Calculated properties

LaAuAl3 (space group I4mm) by vdW-DF-cx → density of electronic states g(E) within roughly 0.2 eV on either side of the Fermi level 0.255 states/eV per atom
Fe2CoNi(110) surface (space group P4/mmm), 6.2-Å-thick slab by PBE → density of electronic states g(E) within roughly 0.2 eV on either side of the Fermi level 0.963 states/eV per atom, highest spin magnetic moment among all atomic sites 2.925 μB
NbWSe4 (space group Cm), atomically thin sheet, layer count 1 by PBE → density of electronic states g(E) within roughly 0.2 eV on either side of the Fermi level 0.583 states/eV per atom
orthorhombic OsB2 (space group Pmmn) by PBEsol → density of electronic states g(E) within roughly 0.2 eV on either side of the Fermi level 0.207 states/eV per atom